Computed values

InB5P6 (#38) by PBE+D3(BJ) => mean atomic volume 17 Å³ per atom
Re4S3Se5 (#8) by r2SCAN+rVV10 (remark: doubtful: it includes the strain energy of another functional's geometry) => formation energy from the elements -0.3 eV per atom
La2YScO6 (#156) by SevenNet-l3i5 (machine-learned potential) => mean atomic volume 15 Å³ per atom
hafnium titanate (HfTiO4) (#119), (001) plane strained biaxially by +2.4% by RPBE => computed band gap Eg 2.2 eV; vs measured: HfTiO4 (orthorhombic, Pbcn): optical gap = 3.42 eV (film, annealed, indirect allowed transition, XPS Hf:Ti 0.38:0.62, optical absorption)